crystal & space group & system & theory & remark & result \\
\hline
monoclinic ZrO2 & P21/c & Os on Zr's site, charge -3, spin 1/2, about C1 symmetry, nucleus: O with 1 Os at 2.08 Å and 3 Zr at 2.11 to 2.23 Å, 2.08 Å from the atom with the most spin & r2SCAN on HSE06 geometries & this charge is never the stable one; in a test radical the isotropic part was over 25% off the all-electron value & a_iso(¹⁷O) -0.59 MHz; anisotropic part b of the ¹⁷O hyperfine interaction (A∥ = a_iso + 2b) -2.88 MHz \\
C2H5 on the (111) surface of iridium precovered with 2.9 PF3 species per nm² & - & 1.03 nm² of surface per periodic cell & r2SCAN+rVV10//rev-vdW-DF2 & the same calculation in rev-vdW-DF2 missed its lab check on clean surfaces & formation energy ΔE_f with respect to gaseous CH4 and H2 0.78 eV; shift in adsorption energy vs. the clean surface (positive if weaker) 0.00 eV \\
hydroxylated α-cristobalite SiO2(101) (single silanols, 4.9 OH/nm²) & - & band of the antisymmetric Hf-Cl stretch of Cl bonded to Hf (one mode per cell) at the reacting site after the step Y-O-H* + HfCl4 → Y-O-HfCl3* + HCl (earlier: YCp3 binds at O-H and loses Cp as CpH, then H2O replaces the grafted group's Cp with OH, releasing CpH (twice)), cell covering 1.6 square nanometres & GGA-PBEsol & not checked against measurements; another conformer than in r2SCAN+rVV10; one OH had gained or lost an atom beforehand, which the equation doesn't show; the product may have lower forms; less sure, as it couples to atoms that were held; rough, from few k-points & infrared band strength per cell, summed over the two in-plane axes 110 km/mol \\
bare monoclinic HfO2(-111) & - & C atom (in C3H9OSi; bonded to 3 H and Si; C-Si 1.88 Å) of reacted SiMe3(OH) (split into C3H9OSi (on Hf) and H (on O)), coverage 0.76 per nm² & r2SCAN+rVV10 & other products may be lower & shortest C–H bond length 1.09 Å; C-H bond length (max) 1.10 Å; height h above the top non-H atom of the adsorbate-free slab 1.7 Å \\
aqueous cleavage of the Si-N bond of Si(SiH3)3-NHSiH3 (a cluster model of silicon-rich nitride) by water & - & associative route in pure H₂O, 3 explicit waters in addition to the reactants & ωB97M-V/SMD//B3LYP-D4 & this method missed its lab check; in ωB97M-V/SMD it lies below a neighboring minimum, so is no barrier from that side & G_rel of the 1st TS (Si–O formation with 2-fold H transfer, 25 °C, separated reactants as reference) 102.1 kJ mol⁻¹; ΔG‡ of the second TS (Si–N scission with H transfer, 25 °C) measured from the separated reactants 97.3 kJ mol⁻¹ \\
one Y atom on a free-standing 1H-WS2 sheet with an O impurity on one S site of the upper surface & - & as adsorbed, incident from above & r2SCAN+rVV10 & - & Y Bader charge 1.68 e; m_Hirshfeld(Y) 0.39 Bohr magnetons; M_tot 1 Bohr magnetons; nearest-neighbor Y–O distance 2.00 Å; nearest-neighbor Y–S distance 2.68 Å; nearest-neighbor Y–W distance 2.98 Å \\
LiF(100) & - & reaction Li* + F* + CH3COOH(g) → Li(CH3COO)* + HF(g) at a top Li atom (originally bonded to 5 F), 1.18 nm² cell & r2SCAN+rVV10 & not checked against measurements & ΔE_uptake of the ligand 0.58 eV \\
a 4-atom In cluster on bare Si(100), with buckled dimers (p(2×2)) & - & unreacted with the surface & GGA-PBEsol & the same calculation in r2SCAN+rVV10 missed its lab check; the flat form isn't level & energy of the heaped or upright form relative to the flat-lying form 1.70 eV \\
4H-SiC & - & Mg_Si–Mg_Si pair, 4H polytype, charge -1, spin 3/2, on the hexagonal site of Si and the quasi-cubic site of Si, about C1 symmetry, nucleus: Mg with 4 C at 2.05 to 2.17 Å, part of the defect, 2.07 Å from the atom with the most spin & r2SCAN on HSE06 geometries & - & spin-up minus spin-down electron count in the atom's Voronoi cell 0.088 electrons \\
Mo((CH3)3CNH)((CH3)3CN)N adsorbed on Mo/N-terminated β-Mo2N(001) & - & - & r2SCAN+rVV10//rev-vdW-DF2 & the same calculation in rev-vdW-DF2 missed its lab check & formation energy taking Mo(s), CH4(g), NH3(g) and H2(g) as the reference states 3.43 eV \\
a single Pd adatom at a B step (with a triangular microfacet) of Ag(111) & - & - & transition-state theory on RPBE with r2SCAN+rVV10's prefactor & the same calculation in r2SCAN+rVV10 missed its lab check on barriers & downhill hop rate across the step edge, per path, 25 °C 470 s⁻¹; downhill hop rate across the step edge, per path, 100 °C 37000 s⁻¹; downhill hop rate across the step edge, per path, 250 °C 5.5e+06 s⁻¹; downhill hop rate across the step edge, per path, 400 °C 8.6e+07 s⁻¹ \\
HF-containing peracetic acid (aq) oxidation of the Si-Ge bond of SiH(GeH3)(OH)-GeH3 (SiGe cluster model) & - & 3 extra waters included explicitly, relative to the preassociated etchant at 1 M, multistep oxidation path & PBE0-D3(BJ)/SMD//B3LYP-D4 & this method missed its lab check; the change with temperature is unreliable; ωB97M-V's barriers for Ge and SiGe are far above those from measured etch rates & log₁₀(k_TST/s⁻¹) per bond (80 °C, [preassociated etchant] = 1 M) 0.9 \\
amorphous In-Ga oxide (In:Ga = 2:1) & - & O atom (bonded to 3 In and 1 Ga; 3.03 Å from the defect) at an O vacancy holding two H (charge +2; as one H on metal and a hydroxyl; the missing O was bonded to 2 In and 2 Ga; nearest metals Ga at 1.8 Å, Ga at 1.9 Å, In at 2.7 Å, In at 3.2 Å and Ga at 3.5 Å) & r2SCAN meta-GGA & not checked against measurements; a learned potential made the glass; includes a lasting rearrangement of the glass; without the cell's charged background, about 0.2 eV higher per unit of positive charge; with the core hole its sign may differ & O 1s binding energy shift without final-state effects, relative to the O average in the defect-free film -0.03 eV; O 1s binding energy shift in the initial-state approximation, relative to the same atom without the defect 0.25 eV \\
the reaction HF* → F* + H* on Si-terminated Mo3Si(110) precovered with 8.9 F per nm² & - & 1.35 nm² cell & harmonic transition-state theory on r2SCAN+rVV10//rev-vdW-DF2 & the same calculation in rev-vdW-DF2 missed its lab check on clean surfaces' barriers; the surface itself rearranges; any barrier to entering the layer is left out & log10 of the reactive sticking probability at 300 °C, assuming no blocking by the layer -0.8 \\
amorphous In-Ga-Zn oxide (In:Ga:Zn = 2:3:1) & - & Zn atom (neighbours O at 1.85, 1.96 and 2.04 Å; H at 1.65 Å; nearest metal Zn at 2.68 Å; 1.65 Å from the defect) at an O vacancy holding one H (charge +1; as H on metal; the missing O was bonded to 1 In, 1 Ga and 2 Zn; nearest metals Zn at 1.9 Å, Zn at 2.0 Å, Ga at 2.1 Å, In at 2.4 Å and In at 3.3 Å) & LAK ΔSCF on r2SCAN geometries & not checked against measurements; a learned potential made the glass; without the cell's charged background, about 0.2 eV higher per unit of positive charge & Zn 2p XPS binding energy shift vs. the mean over Zn atoms in the defect-free film 0.13 eV \\
the transition state of the gas-phase oxidative addition MoCl4 + Cl2 → MoCl6 & - & triplet path & ωB97X-D3(BJ) & - & breaking Cl-Cl bond distance 2.15 Å; Mayer bond index of the cleaving Cl–Cl bond 0.77; Mo···Cl distance, shorter forming bond 2.61 Å; shorter forming Mo-Cl bond, Mayer bond order 0.48; TS Mo-Cl distance (longer forming bond) 2.65 Å; MBO(Mo-Cl), longer forming bond 0.49 \\
a-SiOₓ (x = 1.75, Si40O70 model) & - & reaction Si-Si + H2 → Si-H + H-Si of one molecule with one Si-Si bond, mean value for 2 representative bonds & PBE0-D3(BJ) on r2SCAN+rVV10 geometries & the same calculation in r2SCAN+rVV10 missed its lab check on reaction energies; the glass is a bond-switching model; many such bonds gave no path & energy of the product minus that of the free molecule plus the empty glass 0.26 eV \\
c-In2O3 & - & N_O–Ga_In pair, charge +2, spin 1/2, on the In site with 6 O at a mean 2.19 Å, about C1 symmetry, nucleus: In with 5 O at 2.10 to 2.17 Å, 3.04 Å from the atom with the most spin & PBEsol on HSE06 geometries & - & C_Q(¹¹⁵In) 311 MHz; spin-up minus spin-down electron count in the atom's Voronoi cell 0.014 electrons \\
non-crystalline InGaZnO4 formed by cooling at 270 kelvin per picosecond & - & H atom (of a hydroxyl; nearest O at 0.975 and 2.03 Å; its O has In at 2.10 Å (which has 5 O), Zn at 2.14 Å (4 O), Zn at 2.23 Å (4 O)) at interstitial H (charge +1; as a hydroxyl; nearest metals Zn at 2.3 Å, Zn at 2.6 Å, In at 2.7 Å, Ga at 2.7 Å and Zn at 2.7 Å) & HSE06 on r2SCAN geometries & such values missed their lab check, which had only other elements; a learned potential made the glass & quadrupolar coupling C_Q(²H) 0.267 MHz; asymmetry parameter η of the electric field gradient tensor 0.07 \\
a 6-atom Zn cluster on bare wurtzite ZnO(10-10) & - & lowest form found, unreacted with the surface & GGA-PBEsol & the same calculation in r2SCAN+rVV10 missed its lab check; a larger cell may hold a lower, longer shape & energy released per atom when isolated adatoms aggregate into the cluster (positive if exothermic) 0.16 eV; E_(N−1) + E_1 − E_N (adsorbed clusters and isolated adatom) 0.22 eV; formation energy per atom with respect to bulk metal 0.51 eV; E_b/n relative to isolated gas-phase atoms (positive = bound) 1.07 eV; E_4 + E_2 − E_N (adsorbed clusters, N the total number of atoms) 0.46 eV; E_3 + E_3 − E_N (adsorbed clusters, N the total number of atoms) 1.08 eV \\
gas-phase dissociative ionization e⁻ + La(NH2)(NMe2)2 → La(NH2)(NMe2) + NMe2⁺ (rearranged) + 2 e⁻ & - & - & r2SCAN-D4//ωB97X-D3(BJ) & not checked against measurements & reaction threshold energy from thermochemistry at 0 K 9.23 eV \\
Pca2₁ HfO2 with Sc on 3.12% and P on 3.12% of the cation sites & - & stress-free boundary conditions, one quasirandom Hf30ScPO64 simulation cell, whole-cell polarization switching that swaps polar and spacer layers & r2SCAN meta-GGA & not checked against measurements; another path to the same state is lower & energy barrier for polarization reversal 57.2 meV per formula unit \\
regular Si–O bond, near-interface, SiO2 on Si0.5Ge0.5(001), strained to Si & - & 0.6 Å into the Si0.5Ge0.5 from interface 1, total charge 0, reaction: Si-O + NH3 → Si-NH2 + H-O & RPBE & one path at one site in one model; the bonds that change differ from those named; more than one step, with one saddle converged; not checked against measurements & energy of the transition state with respect to the neutral site plus free NH3 2.85 eV \\
interfacial N dangling bond backed by three Ga, with H added, in HfO2/GaN(0001) & - & distance from interface 2 1.2 Å, within GaN, (000-1) N-face in contact with HfO2 & HSE06 hybrid DFT & one site in one model & net spin moment, q = 0 0.00 Bohr magnetons \\
adsorbate-free Al(111) & - & band of the rock of CH3 bonded to N (the 2nd highest in wavenumber of 3 such; 4 modes per cell) at the reacting site after the step Hf(NMe2)4 → Hf(NMe2)3* + NMe2*, cell covering 1.1 square nanometres & rev-vdW-DF2 & such values missed their lab check in r2SCAN+rVV10; the product may have lower forms & intensity-weighted band centre (harmonic) 1108 cm^-1 \\
amorphous Ga-Zn oxide (Ga:Zn = 5:1) & - & O atom (bonded to 3 Ga at 1.83 to 1.92 Å) (the 2nd highest in coupling of 3 such), defect-free, quenched sample 6 & r2SCAN with semicore states & such values missed their lab check; a learned potential made the glass & ¹⁷O quadrupolar coupling constant C_Q 5.42 MHz \\
bulk CdF2 & Fm-3m & etch reaction CdF2(s) + HI(g) → CdFI(g) + HF(g) & ωB97M-V//r2SCAN+rVV10 & only r2SCAN+rVV10 has a lab check's verdict & energy change of the overall reaction per etched atom 1.89 eV \\
RuAl & Pm-3m & C-N pair (interstitial C and interstitial N), CsCl type structure, 108-site supercell, 3.61 Å apart, sharing 1 host neighbour, C beside 2 Al and 4 Ru, N beside 2 Al and 4 Ru & r2SCAN meta-GGA & not checked against measurements & binding energy E_b (positive values indicate an attractive interaction) -0.061 eV \\
HfSi2 & Cmcm & free-standing 1.18 nm thick (110) film, 20 atomic layers, both faces Si-terminated and cut 0.38 Å above the next Si layer & RPBE on rescaled r2SCAN geometries & not checked against measurements & energy per atom relative to the bulk crystal at 0 K (excess atoms referenced to diamond-structure Si) 0.243 eV atom⁻¹; 0 K surface excess energy per nominal area with a diamond-cubic silicon reservoir for off-stoichiometric atoms 1.40 J/m2 \\
Ti on Hf's site near the interface of monoclinic HfO2(001) on amorphous SiO2 & - & 0.8 Å into the monoclinic HfO2 from interface 2, at a site bonded to 7 O & HSE06 hybrid DFT & one site in one model; shallow levels aren't counted & lowest-energy charge state with the Fermi level at the valence-band maximum of monoclinic HfO2 0.00 e; thermodynamically stable charge q with E_F at E_C of monoclinic HfO2 -1 e \\
otherwise clean InSb(110) & - & reaction H* + H* → H2(g) (recombinative desorption) at two bonded surface atoms (In-H and Sb-H), 1.80 nm² cell & RPBE//r2SCAN+rVV10 & r2SCAN+rVV10 missed its lab check on barriers & activation energy 1.02 eV; reverse barrier from the adsorbed products 1.56 eV \\
polar o-phase of Hf0.5Zr0.5O2 (Pca2₁) & - & -3% biaxial strain relative to the polar phase's (101) plane, lowest-energy orientation for this phase, one Hf16Zr16O64 SQS cell & DFT-LDA & not checked against measurements & energy above the polar Pca2_1 film 0.0 meV per formula unit \\